Simulation summary

GFN1-xTB (tight binding) gives InGa3N3As (P3m1) a lowest optical phonon at the zone centre (negative if imaginary) of 43.60 cm⁻¹.